DFT results

## Ba2Zn2AsSbF2 (No. 99)
DFT-LDA results
calculated energy band gap: 0.00 eV

## Lu3Sb2S (No. 164)
r2SCAN+SOC results
calculated energy band gap: 0.00 eV

## Nb8AsP7 (Cmm2), at 3 GPa
DFT-LDA results
calculated energy band gap: 0.00 eV

## CsPbO6I (P312), at 5 GPa
revPBE0 results
calculated energy band gap: 4.06 eV

## Ce2N2Se (No. 164)
DD-RSH-CAM results
calculated energy band gap: 2.23 eV

## ordered Mg0.25Zn0.75Se (No. 6)
DSH results
calculated energy band gap: 3.29 eV

## InVSe2 (No. 187)
SCAN results
calculated energy band gap: 0.00 eV

## Na3TaSSe3 (No. 160)
SCAN results
calculated energy band gap: 3.12 eV

## RbNa2P (No. 166), on the lattice of RbNa2As
r²SCAN results
calculated energy band gap: 0.61 eV

## K3AuO2 (No. 72)
DFT-LDA results
calculated energy band gap: 2.23 eV

## AlBN2 (No. 7), +1% uniaxial strain along [001]
evGW@r2SCAN results
calculated energy band gap: 4.56 eV

## MoPt2-type WPt2, at 4 GPa
AM05 results
calculated energy band gap: 0.00 eV

## B4N3P (P3m1)
HSE results
calculated energy band gap: 0.00 eV

## SrMg2Bi2 (No. 139), +2% biaxial strain in the (001) plane
optB88-vdW results
calculated energy band gap: 0.00 eV

## AgYO2 (No. 194), on the lattice of KYO2
r²SCAN results
calculated energy band gap: 1.42 eV

## In4Ga3P7 (No. 160), on the lattice of In4Ga3As7
HSE results
calculated energy band gap: 0.87 eV